Computed values

compound & space group & case & theory & result \\
\hline
Y$_{4}$CdAuZn$_{2}$ & Pmm2 & - & PBEsol & atomic volume 22.7 Å3/atom \\
U$_{4}$Ir$_{4}$TlIn & P4/m & under biaxial strain of +0.75% in the (001) plane & r²SCAN & calculated E$_{gap}$ 0.00 eV \\
B$_{6}$NP$_{4}$As & P3m1 & - & r²SCAN & lattice constant a 3.141 angstrom; c lattice constant 15.56 angstrom; density 3.468 g/cm^3; ⟨d$_{NN}$⟩ 1.881 angstrom \\
TiPt2 & I41/amd & - & MACE-MPA-0 (machine-learned potential) & enthalpy of formation -0.89 eV/atom \\